Simulation summary

Crystal; Symmetry; System; Method; Remark; CBM effective mass [mₑ]
Bi1 K1 O2; R-3m, No. 166; -; r2SCAN; -; 0.37
Bi2 Se1 Te2; -; isolated sheet, in-plane strain: +0.8%, biaxial; PBEsol; -; 0.08
Al1 O3 Sc1; R3c, No. 161; -; WC; doubtful; 3.52
Ca1 Cd1 Mg2 Te4; Cm, No. 8; -; PW91; -; 0.18
Mo1 Se4 W1; P-3m1, No. 164; under 3 GPa; GFN1-xTB (tight binding); -; 0.80
Cu2 Hg1 S4 Si1; I-4, No. 82; -; PBEsol; -; 0.12
Sr2AlNbO6; P4/mmm; -; PBE; doubtful; 0.43
Bi1 Rb1 Se2; R-3m, No. 166; -; SCAN; -; 0.19
GeS2-II; -; -; PBE+D3(BJ); -; 0.72
beta-SiBr4; -; uniaxially strained by +0.75% along [001]; r2SCAN+rVV10; -; 0.68
Hf1 S4 Zr1; P-3m1, No. 164; uniaxially strained by -3% along [1-100]; PBE+D3(BJ); -; 0.50
Ge1 Hf2 O8 Si1; Cmm2, No. 35; [001], [100] shear strain component = +3.6%; PBEsol; -; 0.59
Cd1 S1 Se1 Zn1; P3m1, No. 156; -; LDA; -; 0.10
As1 Cs2 I6 K1; Fm-3m, No. 225; -; PBEsol; -; 0.35
Al4 As3 P1; Pmm2, No. 25; +3% (001) biaxial strain, out-of-plane dimension fixed; r2SCAN+D3(BJ); doubtful; 0.34
O6 Pb1 Sr1 Ti2; P4/mmm, No. 123; -3% (001) biaxial strain; r2SCAN+rVV10; doubtful; 0.65
Cd1 Cl2; -; isolated sheet; LDA; -; 0.44
Cd2 Mg1 S3; P63mc, No. 186; -; LDA; -; 0.15
As2 Ge1 O1 Si1; P21, No. 4; -; rSCAN; -; 0.37
LuCuO2; R-3m; at 1.5 GPa; mBJ; -; 0.77
Pt1 S2 Se2 Sn1; Pm, No. 6; -; LAK; -; 0.70
Mo1 Te4 W1; P-6m2, No. 187; under 6 GPa; rev-vdW-DF2; -; 0.37
Cd2 Mg1 S4 Zn1; Pm, No. 6; -; r2SCAN+D4; -; 0.21
CdZn4S4Se; R3m; +2.25% shear strain between [1-100] and [0001]; PBEsol; -; 0.11
cubic Sb2O3; -; -; r2SCAN+D3(BJ); -; 0.56
Ge1 O8 Sn3; Pmmm, No. 47; [001], [010] shear strain component = +0.75%; mBJ; -; 0.24
Al12As9SbP2; Pm; -; PBEsol; doubtful; 0.32
Al4 Ga1 In1 N6; Cm, No. 8; -; TPSS; -; 0.23
Cr1 Mo1 O6; -; isolated sheet, in-plane strain: +0.5%, biaxial; rSCAN; -; 1.09
Sn3Ge2SiN8; Pm; +1.5% uniaxial strain along [100]; PBE; -; 0.19
Lu1 O7 Sc1 Si2; C2, No. 5; -1.5% (001) biaxial strain; PBEsol; -; 2.12
Ag1 La1 O7 Ta2; I-4m2, No. 119; uniaxially strained by -3% along [110]; optB88-vdW; -; 0.51